WC predicts that In4Sb3As in P-43m has a volume of 33.5 Å³/atom.
r2SCAN meta-GGA predicts that Mg₂SnGeN₄ in Pc has a volume of 12.8 Å³/atom.
SevenNet-l3i5 (machine-learned potential) gives Cd₂Hg₃ZnTe₆ in Cm a volume of 35.5 Å³/atom.
DFT (PBE) gives Sr2TiSnO6 in P4/mmm a volume of 13.1 Å³/atom.
SevenNet-l3i5 (machine-learned potential) gives In₂Ga₃Sc₃N₈ in Pm a volume of 13.8 Å³/atom.
r2SCAN meta-GGA gives SnGeSi4O12 in C222 a volume of 15.3 Å³/atom.
PET-OMat-S (machine-learned potential) gives Fe4Ni in I4/m a volume of 11.6 Å³/atom.
DFT (PBE) predicts that Ga3B2As4Sb in R3m has a volume of 20.8 Å³/atom.
WC predicts that rock-salt SrTe has a volume of 36.1 Å³/atom.
DFT (PBEsol) gives ScInN₂ in C2/m a volume of 11.9 Å³/atom.
Stillinger-Weber (force field) predicts that Cd₂SeTe in P3m1 has a volume of 30.7 Å³/atom.
DFT-LDA predicts that HfSSe in P3m1 has a volume of 21.9 Å³/atom.